Simulation summary

Crystal & Case & Functional & Remark & Result \\
\hline
a free-standing (100) film of 6 cation layers cut from brookite (Pbca) TiO2 & indexed on a 9.2 × 5.4 × 5.1 Å cell, with 1 × (O added as a peroxide) on each face per 28 Å² cell & r2SCAN+rVV10 & not checked against measurements & mean cation–anion bond length in cation layer 1 (numbered from the surface, average of the two faces) 1.907 Å; mean cation–anion bond length in cation layer 2 (numbered from the surface, average of the two faces) 1.942 Å; mean cation–anion bond length in cation layer 3 (numbered from the surface, average of the two faces) 1.943 Å \\
a free-standing (110) film of 2 cation layers cut from tetragonal (P42/nmc) HfO2 & indexed on a 3.6 × 3.6 × 5.2 Å cell, bare, held to its symmetry & r2SCAN+rVV10 & not checked against measurements; keeps its phase only while its symmetry is held & mean cation–anion bond length in cation layer 1 (numbered from the surface, average of the two faces) 2.052 Å \\
vacuum-separated Hf₀.₅Zr₀.₅O₂ (111) slab containing 5 cation layers and constructed from the monoclinic structure (space group P21/c) & Hf and Zr in alternate planes, with 1 × (O added as a peroxide) on each face per 49 Å² cell & r2SCAN+rVV10 & not checked against measurements & average bond length in cation layer 1 from the surface with the higher vacuum level 2.123 Å; average bond length in cation layer 2 from the surface with the higher vacuum level 2.130 Å; average bond length in cation layer 3 from the surface with the higher vacuum level 2.131 Å; average bond length in cation layer 4 from the surface with the higher vacuum level 2.129 Å; average bond length in cation layer 5 from the surface with the higher vacuum level 2.126 Å \\
(100) slab in vacuum with 6 cation layers cleaved from bulk θ-Al₂O₃ (space group C2/m) & indexed on a 11.8 × 2.9 × 5.6 Å cell, in-plane lattice relaxed, with areas as cut, bare & r2SCAN+rVV10 & not checked against measurements & mean cation–anion bond length in cation layer 1 (numbered from the surface, average of the two faces) 1.832 Å; mean cation–anion bond length in cation layer 2 (numbered from the surface, average of the two faces) 1.842 Å; mean cation–anion bond length in cation layer 3 (numbered from the surface, average of the two faces) 1.845 Å \\
a free-standing (011) film of 3 cation layers cut from antipolar orthorhombic (Pbca) ZrO2 & indexed on a 10.1 × 5.3 × 5.1 Å cell, bare & r2SCAN+rVV10 & not checked against measurements; the film left that phase as it relaxed, and what it became depends on the search & mean cation–anion bond length in cation layer 1 (numbered from the surface, average of the two faces) 2.077 Å; mean cation–anion bond length in cation layer 2 (numbered from the surface, average of the two faces) 2.061 Å \\
(101̄0)-cut slab of B4 (wurtzite, P63mc) ZnO with 6 cationic layers and vacuum on both sides & 2×1 cell, with 1 × (O added as a peroxide) on each face per 34 Å² cell & r2SCAN+rVV10 & not checked against measurements & mean cation–anion bond length in cation layer 1 (numbered from the surface, average of the two faces) 1.929 Å; mean cation–anion bond length in cation layer 2 (numbered from the surface, average of the two faces) 1.969 Å; mean cation–anion bond length in cation layer 3 (numbered from the surface, average of the two faces) 1.969 Å \\